LDA run on wurtzite AlN with Mg on 16.7% of the cation sites and Ge on 16.7% of the cation sites, stress-free, one quasi-random Al32Mg8Ge8N48 cell (remark: the same calculation in r2SCAN+rVV10 missed its lab check) finished: electromechanical coupling kt² = 6.8 %
GGA-PBEsol run on In-doped wurtzite GaN with In on 33.3% of cation sites, (0001) film at +3% biaxial strain, one quasi-random Ga32In16N48 cell (remark: not checked against measurements) finished: electromechanical coupling kt² = 5.5 %
r²SCAN+rVV10 run on AlN (wurtzite), Mg content 16.7% and Zr content 16.7% of cation sites, stress-free, one quasi-random Al32Mg8Zr8N48 cell (remark: this method missed its lab check) finished: electromechanical coupling kt² = 17.5 %
GGA-PBEsol run on B-doped wurtzite AlN with B on 4.17% of cation sites, (0001) film at -1% biaxial strain, one quasi-random Al46B2N48 cell (remark: the same calculation in r2SCAN+rVV10 missed its lab check) finished: electromechanical coupling kt² = 5.2 %
GGA-PBEsol run on wurtzite ZnO with Li on 8.33% of the cation sites and Al on 8.33% of the cation sites, stress-free, one quasi-random Zn40Li4Al4O48 cell (remark: not checked against measurements) finished: electromechanical coupling kt² = 7.2 %
LDA run on Ga-doped wurtzite Al₀.₇₅Sc₀.₂₅N with Ga on 8.33% of cation sites, (0001) film at -3% biaxial strain, one quasi-random Al32Sc12Ga4N48 cell (remark: the same calculation in r2SCAN+rVV10 missed its lab check) finished: electromechanical coupling kt² = 5.9 %
r²SCAN+rVV10 run on AlN (wurtzite), B content 16.7% and Gd content 16.7% of cation sites, stress-free, one quasi-random Al32B8Gd8N48 cell (remark: this method missed its lab check) finished: electromechanical coupling kt² = 7.1 %
HSE run on ZnO (wurtzite), Na content 4.17% and Al content 4.17% of cation sites, stress-free, one quasi-random Zn44Na2Al2O48 cell (remark: not checked against measurements) finished: electromechanical coupling kt² = 7.2 %
r²SCAN+rVV10 run on AlN (wurtzite), Ca content 8.33% and Si content 8.33% of cation sites, (0001) film at +2% biaxial strain, one quasi-random Al40Ca4Si4N48 cell (remark: this method missed its lab check) finished: electromechanical coupling kt² = 12.3 %
r²SCAN run on Sc-doped wurtzite GaN with Sc on 50% of cation sites, (0001) film at 0% biaxial strain, one quasi-random Ga24Sc24N48 cell (remark: not checked against measurements) finished: electromechanical coupling kt² = 23.0 %
HSE run on Al₀.₆₇Sc₀.₃₃N (wurtzite), Mg content 8.33% and Hf content 8.33% of cation sites, stress-free, one quasi-random Al24Sc16Hf4Mg4N48 cell (remark: the same calculation in r2SCAN+rVV10 missed its lab check) finished: electromechanical coupling kt² = 37.5 %
LDA run on AlN (wurtzite), Ca content 16.7% and Hf content 16.7% of cation sites, (0001) film at +1% biaxial strain, one quasi-random Al32Ca8Hf8N48 cell (remark: the same calculation in r2SCAN+rVV10 missed its lab check) finished: electromechanical coupling kt² = 18.5 %
LDA run on AlN (wurtzite), Ca content 12.5% and Sn content 12.5% of cation sites, stress-free, one quasi-random Al36Ca6Sn6N48 cell (remark: the same calculation in r2SCAN+rVV10 missed its lab check) finished: electromechanical coupling kt² = 9.0 %
GGA-PBEsol run on La-doped wurtzite Al₀.₆₇Sc₀.₃₃N with La on 8.33% of cation sites, stress-free, one quasi-random Al28Sc16La4N48 cell (remark: the same calculation in r2SCAN+rVV10 missed its lab check) finished: electromechanical coupling kt² = 18.9 %
r²SCAN+rVV10 run on AlN (wurtzite), Ca content 16.7% and Zr content 16.7% of cation sites, (0001) film at -2% biaxial strain, one quasi-random Al32Ca8Zr8N48 cell (remark: this method missed its lab check) finished: electromechanical coupling kt² = 6.1 %
GGA-PBEsol run on Y-doped wurtzite AlN with Y on 33.3% of cation sites, (0001) film at +1% biaxial strain, one quasi-random Al32Y16N48 cell (remark: the same calculation in r2SCAN+rVV10 missed its lab check) finished: electromechanical coupling kt² = 17.9 %
GGA-PBEsol run on Be-doped wurtzite ZnO with Be on 41.7% of cation sites, stress-free, one quasi-random Zn28Be20O48 cell (remark: not checked against measurements) finished: electromechanical coupling kt² = 2.8 %
LDA run on Mg-doped wurtzite ZnO with Mg on 16.7% of cation sites, (0001) film at -1% biaxial strain, one quasi-random Zn40Mg8O48 cell (remark: not checked against measurements) finished: electromechanical coupling kt² = 7.3 %
GGA-PBEsol run on wurtzite AlN with Mg on 16.7% of the cation sites and Hf on 16.7% of the cation sites, (0001) film at +2% biaxial strain, one quasi-random Al32Mg8Hf8N48 cell (remark: the same calculation in r2SCAN+rVV10 missed its lab check) finished: electromechanical coupling kt² = 34.8 %
HSE run on ZnO (wurtzite), Na content 16.7% and Ga content 16.7% of cation sites, stress-free, one quasi-random Zn32Na8Ga8O48 cell (remark: not checked against measurements) finished: electromechanical coupling kt² = 7.0 %
HSE run on GaN (wurtzite), Zn content 12.5% and Sn content 12.5% of cation sites, stress-free, one quasi-random Ga36Zn6Sn6N48 cell (remark: not checked against measurements) finished: electromechanical coupling kt² = 2.1 %
GGA-PBEsol run on B-doped wurtzite GaN with B on 16.7% of cation sites, stress-free, one quasi-random Ga40B8N48 cell (remark: not checked against measurements; functionals disagree widely) finished: electromechanical coupling kt² = 0.3 %
LDA run on Lu-doped wurtzite GaN with Lu on 33.3% of cation sites, (0001) film at -3% biaxial strain, one quasi-random Ga32Lu16N48 cell (remark: not checked against measurements) finished: electromechanical coupling kt² = 2.5 %
r²SCAN run on wurtzite Al0.75Sc0.25N with Lu on 8.33% of the cation sites, stress-free, one quasi-random Al32Sc12Lu4N48 cell (remark: the same calculation in r2SCAN+rVV10 missed its lab check) finished: electromechanical coupling kt² = 17.4 %
GGA-PBEsol run on wurtzite AlN with In on 4.17% of the cation sites and La on 4.17% of the cation sites, stress-free, one quasi-random Al44In2La2N48 cell (remark: the same calculation in r2SCAN+rVV10 missed its lab check) finished: electromechanical coupling kt² = 7.0 %
r²SCAN run on Ca-doped wurtzite ZnS with Ca on 16.7% of cation sites, stress-free, one quasi-random Zn40Ca8S48 cell (remark: not checked against measurements; functionals disagree widely) finished: electromechanical coupling kt² = 6.4 %
r²SCAN+rVV10 run on GaN (wurtzite), Zn content 16.7% and Hf content 16.7% of cation sites, (0001) film at +2% biaxial strain, one quasi-random Ga32Zn8Hf8N48 cell (remark: not checked against measurements) finished: electromechanical coupling kt² = 13.9 %
r²SCAN+rVV10 run on Lu-doped wurtzite AlN with Lu on 8.33% of cation sites, (0001) film at +3% biaxial strain, one quasi-random Al44Lu4N48 cell (remark: this method missed its lab check) finished: electromechanical coupling kt² = 19.0 %
LDA run on GaN (wurtzite), Mg content 25% and Sn content 25% of cation sites, stress-free, one quasi-random Ga24Mg12Sn12N48 cell (remark: not checked against measurements; the gap is narrow, which makes responses unsure) finished: electromechanical coupling kt² = 4.9 %
r²SCAN+rVV10 run on wurtzite Al0.67Sc0.33N with Zn on 8.33% of the cation sites and O on 8.33% of the anion sites, stress-free, one quasi-random Al28Sc16Zn4N44O4 cell (remark: this method missed its lab check) finished: electromechanical coupling kt² = 24.9 %
GGA-PBEsol run on wurtzite GaN with Zn on 8.33% of the cation sites and Hf on 8.33% of the cation sites, (0001) film at 0% biaxial strain, one quasi-random Ga40Zn4Hf4N48 cell (remark: not checked against measurements) finished: electromechanical coupling kt² = 3.5 %
r²SCAN run on GaN (wurtzite), Zn content 6.25% and W content 2.08% of cation sites, stress-free, one quasi-random Ga44Zn3WN48 cell (remark: not checked against measurements) finished: electromechanical coupling kt² = 1.3 %